At the r2SCAN+rVV10 level, Pb-doped monoclinic ZrO2 (P21/c) with Pb on 9.38% of cation sites and charge-compensating vacancies on 4.69% of O sites (zero pressure, one Zr29Pb3O61 SQS) (remark: not checked against measurements) shows an energy relative to the polar orthorhombic Pca2_1 phase of -0.3 meV per formula unit.
According to PBEsol, the Σ11 (332)[1-10] symmetric tilt grain boundary in rock-salt ZrN (remark: not checked against measurements; a lower structure may exist; the cut leaves faces that lie above the crystal's plain ones) has a work of separation (W_sep) of 4.02 J/m2.
At the ωB97M-V/SMD//B3LYP-D4 with no outer waters level, the aqueous conversion of [MoO2(C2O4)(OH)(H2O)]⁻ (distorted octahedral, singlet, ligand bound by 2 carboxyl O) to [MoO2(C2O4)(OH)]⁻ (trigonal bipyramidal, singlet, ligand bound by 2 carboxyl O) (balanced by liquid water; ligand, in any protonation state: oxalate) (remark: not checked against measurements) shows a standard Gibbs energy difference (products − reactants) at 25 °C of 1.9 kJ/mol.
According to HSE06, a defect pair of hydrogen at an interstitial site and an aluminum-for-hafnium substitution in m-HfO2 (charge +1, spin 1/2, about C1 symmetry, nucleus: O with 3 Hf at 2.05 to 2.15 Å, 2.61 Å from the atom with the most spin) (remark: a lower, rearranged state exists) has a principal component of A(¹⁷O) with the smallest absolute value of 1.12 MHz, a ¹⁷O principal hyperfine coupling constant (middle by magnitude) of 1.47 MHz, a ¹⁷O principal hyperfine coupling constant (largest in magnitude) of -40.8 MHz and an A_iso^core(¹⁷O) of 11.8 MHz.
According to r2SCAN, an O atom (bonded to 1 In, 1 Ga and 1 Zn; 2.87 Å from the defect) at an O vacancy holding two H (charge 0; as two H on metals; the missing O was bonded to 2 In, 1 Ga and 1 Zn; nearest metals In at 2.1 Å, Zn at 2.2 Å, Ga at 2.3 Å, In at 2.6 Å and Zn at 3.0 Å) in am-InGaZnO4 (remark: such values missed their lab check; a learned potential made the glass) has a ¹⁷O quadrupole coupling C_Q (eQV_zz/h) of 5.31 MHz and a quadrupolar asymmetry parameter η_Q of 0.77.
At the PBE0-D3(BJ) on r2SCAN+rVV10 geometries level, one Xe atom in porous organosilicate glass (SiCOH) with a CH3:Si ratio of 2:3 (Si27C18O45H54 model) (remark: not checked against measurements; the glass is a bond-switching model) shows a solution energy E_sol at the lowest-energy site (gas-phase reference, negative = bound, median over 5 simulation cells) of -0.31 eV.
At the rev-vdW-DF2//r2SCAN+rVV10 level, Pt(MeCp)Me3 adsorbed on bare InP(110) (non-dissociative adsorption, θ = 0.68 nm⁻²) (remark: the same calculation in r2SCAN+rVV10 missed its lab check; partly dissociated, with a bond stretched by over 18%) shows an adsorption energy, defined as E(adsorbate/surface) − E(surface) − E(free adsorbate) of -1.01 eV.
According to ωB97M-V//ωB97X-D3(BJ), cleavage of the RhOI–I bond in gas-phase RhOI2 (remark: not checked against measurements; unsure, as CCSD(T) disagrees) has a dissociation energy at 0 K of 1.63 eV.
According to ωB97M-V//ωB97X-D3(BJ), gaseous MgMe2 (name: dimethylmagnesium) has a C 2p character of the orbital vacated on vertical ionization of 88 %, a C 2s character of the orbital vacated on vertical ionization of 6 %, a fraction of the orbital vacated by vertical ionization not spanned by the occupied free-atom shells of 4 % and a root-mean-square (RMS) radius of the orbital from which the electron is removed in vertical ionization of 2.2 Å.
At the r2SCAN level, a Ga atom (bonded to 4 O; 3.56 Å from the defect) at an O vacancy holding one H (charge -1; as H on metal; the missing O was bonded to 1 In, 1 Ga and 1 Zn; nearest metals Zn at 1.5 Å, Ga at 1.6 Å, In at 2.4 Å, Ga at 3.1 Å and Zn at 3.3 Å) in a-InGaZnO (In:Ga:Zn = 1:3:2) (remark: such values missed their lab check; a learned potential made the glass; the structure isn't a minimum in HSE06; metals trap two of the electrons, and in HSE06 such forms are almost never as stable as charge +1) shows a nuclear quadrupole coupling constant C_Q of ⁷¹Ga of -8.3 MHz and a quadrupolar asymmetry parameter η_Q of 0.32.
At the RPBE//rev-vdW-DF2 level, the formation of Al(N(CH3)2)F* and F* from Al(N(CH3)2)F2* on the Al3Ta(110) surface terminated by aluminum (remark: this method puts whole depositions too far uphill) shows a reaction energy with each species adsorbed separately of 0.71 eV.
According to r2SCAN+rVV10, rutile TiO2 with 1 Pb for Ti and 1 O vacancy in 8 formula units (lowest arrangement found, stress-free, space group Cm, the ideal rutile cell's axes a ≤ b) (remark: not checked against measurements; the rutile cell is partly reconstructed; the cell is polar, so this may be a frozen ferroelectric's response; undoped rutile TiO2 comes out much too soft; includes local shifts around the defects) has a formal-charge ionic polarization of 24.9 μC/cm².